Simulation summary

| Crystal | Symmetry | Functional | Remark | Energy of mixing from TiVO4 and TiZrO4 in the I-4m2 structure [meV/atom] |
|---|---|---|---|---|
| Ti2ZrVO8 | C222 | DFT (r2SCAN) | doubtful: it includes the strain energy of another functional's geometry | 12.51 |